Simulation summary

nickel gold indium oxide (NiAu₂InO₆) [No. 15]
functional: r2SCAN+U
effective mass of electrons at an angle of 10° to [101]: 4.0 m_0
me* at 25° from c: 5.4 m_0
electron effective mass along [010]: 18 m_0

Na3Sr2EuBiSb2 [Amm2]
functional: r2SCAN+rVV10
μ_Eu: 6.96 Bohr magnetons

HfNbMnFe [F-43m]
functional: r²SCAN
E_f: -0.01 eV per atom

Ba3Fe2NbO9 [P-3m1]
functional: r2SCAN+U
μ_Fe: 3.82 Bohr magnetons
μ_Nb: 0.03 Bohr magnetons

Ti3CO3 [P21/m]
functional: r²SCAN
K0: 167 GPa

magnesium rhodium platinum silicide (Mg₂RhPt₃Si₄) [No. 115]
functional: r²SCAN
resistivity × MFP, worst axis: 33.4 ×10⁻¹⁶ Ω m²

lanthanum iridium silicide (La₃Ir₃Si₇) [No. 38]
functional: r²SCAN
plasma energy ħω_p: 3.43 eV
vF,rms: 4.58 ×10⁵ m/s
resistivity–mean free path product (ρλ): 20.6 ×10⁻¹⁶ Ω m²
minimum plasma frequency: 1.79 eV
plasma frequency along the direction where it is highest: 4.04 eV
ρλ product along the best axis: 14.9 ×10⁻¹⁶ Ω m²

NiCaBN [No. 129]
functional: r²SCAN
unscreened intraband plasma energy: 2.44 eV
lowest of the three principal unscreened plasma energies: 0.84 eV
solar absorptivity of the opaque material: 57 %
visible light transmission (VLT) through a 10 nm film: 37 %
avg. Im ε_inter for λ from 800 to 2500 nm: 5.4

C₂₀H₁₅ClN₂O [No. 2]
functional: r2SCAN+rVV10
average C Bader charge: 0.13 e
average H Bader charge: 0.14 e
average O Bader charge: -1.22 e
average N Bader charge: -1.34 e
average Cl Bader charge: -0.77 e

C₇H₃ClN₄ [No. 14]
functional: r2SCAN+rVV10
3p-projected electron count per Cl site in the occupied bands: 5.0
band center ε_3p − E_VBM of occupied Cl states: -3.79 eV

C₆H₈ClNO₃ [No. 14]
functional: r2SCAN+rVV10 shifted to the HSE06 gap
direct absorption onset at α = 1 μm⁻¹: 4.20 eV
theoretical E_onset − Eg: 0.03 eV
direct absorption onset at α = 10 μm⁻¹: 4.34 eV
direct absorption coefficient at 589 nm: 0.00 per μm
ideal solar cell efficiency η (thickness L = 0.5 μm, direct absorption): 0.0 %

Fr2PtO2 [I4/mmm]
functional: r2SCAN+rVV10
electron effective mass for density of states calculations: 21 m_0
effective density of states for electrons at T = 300 K: 2.4e+21 cm^-3
energy separation to the next conduction band of the same spin: 0.00 eV
density-of-states mass md* for holes: 38 m_0
effective density of states at the valence band edge at 300 K: 5.9e+21 cm^-3
spacing between the uppermost valence band and the next one of like spin: 0.00 eV

scandium ruthenium silicide (Sc₆Ru₅Si) [No. 65]
functional: r²SCAN
⟨V_Bader⟩(Sc): 10.1 Å3
⟨V_Bader⟩(Ru): 22.9 Å3
⟨V_Bader⟩(Si): 22.5 Å3

rhodium iridium zinc silicide (RhIrZnSi) [No. 216]
functional: r²SCAN
⟨V_Bader⟩(Rh): 15.0 Å3
⟨V_Bader⟩(Ir): 17.9 Å3
⟨V_Bader⟩(Zn): 9.1 Å3
⟨V_Bader⟩(Si): 9.8 Å3

Pr-Fe-Au compound Pr₆Fe₁₃Au [No. 140]
functional: r²SCAN
shortest Fe–Fe bond length: 2.45 Å
nearest-neighbour Pr–Fe distance: 3.02 Å
nearest-neighbour Pr–Au distance: 3.18 Å

Al₂ZnPdRh₂Zr₃ [No. 38]
functional: r²SCAN
volume-specific absorption cross-section σ_abs/V of a small sphere in H₂O (400–700 nm): 13 μm²/μm³
volume-specific absorption cross-section σ_abs/V of a small sphere in H₂O (700–1350 nm): 4.6 μm²/μm³